Calculated properties

1. Ta5GaB2 (tantalum gallium boride) (space group Fmmm, #69), neutral Ga antisite on the Ta site (Ga_{Ta}) (14-fold site), supercell size: 32 atoms: BEEF-vdW density of states within about 0.4 eV of the Fermi level 0.405 states/eV per atom
2. La-Pd-Al compound LaPd2Al3 (space group P6/mmm, #191): HSE06 density of states within about 0.4 eV of the Fermi level 0.378 states/eV per atom
3. Ca2Zn3GaGe4 (space group C222): LDA density of states within about 0.4 eV of the Fermi level 0.248 states/eV per atom
4. ordered Sc2Ga2.5Al0.5 (space group P4/m, #83): v2-sregTM density of states within about 0.4 eV of the Fermi level 0.471 states/eV per atom
5. MgCu9In2 (space group C2/m): vdW-DF2 density of states within about 0.4 eV of the Fermi level 0.355 states/eV per atom
6. BaIn4Sb2 (space group C2/m), neutral Sb interstitial, 28-atom cell: PBEsol density of states within about 0.4 eV of the Fermi level 0.370 states/eV per atom
7. Ti4Mn4VFe3Al4 (space group P-43m, #215): PBEsol (remark: doubtful) density of states within about 0.4 eV of the Fermi level 0.943 states/eV per atom, spin polarisation near the Fermi level -51.26 %, largest spin moment on one atom 1.790 μB
8. Cu4Zn3 (space group I4/mmm), Mg substituting for Zn (next to 6 Cu and 8 Zn), 1 in 15: HISS density of states within about 0.4 eV of the Fermi level 0.200 states/eV per atom
9. epsilon-TiO, Pd-for-Ti substitution (Pd_{Ti}) (6-fold site), 1 in every 18 substituted: HSE06 density of states within about 0.4 eV of the Fermi level 0.192 states/eV per atom
10. PdAu4Al (space group Amm2), Pt substituting for Pd, 1 in 6: r²SCAN-L density of states within about 0.4 eV of the Fermi level 0.330 states/eV per atom
11. Hf2TiNbSi8 (hafnium titanium niobium silicide) (space group C222, #21), neutral Nb antisite on the Hf site (Nb_{Hf}), supercell size: 36 atoms: rev-vdW-DF2 density of states within about 0.4 eV of the Fermi level 0.262 states/eV per atom
12. Mo2Ru4CuAl (space group R-3m), neutral Mo vacancy, 32-atom cell: PBEsol density of states within about 0.4 eV of the Fermi level 0.606 states/eV per atom
13. Mg-Zr-Sn compound MgZr6Sn (space group P-6m2, #187), Ta-for-Zr substitution (Ta_{Zr}) (site 1 of 2), 1 in every 18 substituted: N12 density of states within about 0.4 eV of the Fermi level 0.916 states/eV per atom
14. Y8SiBi3Te4 (space group R-3m, #166), neutral Te vacancy (V_{Te}) (site 1 of 2), supercell size: 32 atoms: LDA density of states within about 0.4 eV of the Fermi level 0.464 states/eV per atom
15. Ca-In-Ga compound Ca5InGa2 (space group Fmmm, #69), neutral Ca antisite on the Ga site (Ca_{Ga}), supercell size: 32 atoms: LDA density of states within about 0.4 eV of the Fermi level 0.819 states/eV per atom
16. La2Y3Bi4Sb (lanthanum yttrium bismuth antimonide) (space group Imm2, #44): vdW-DF-C09 density of states within about 0.4 eV of the Fermi level 0.192 states/eV per atom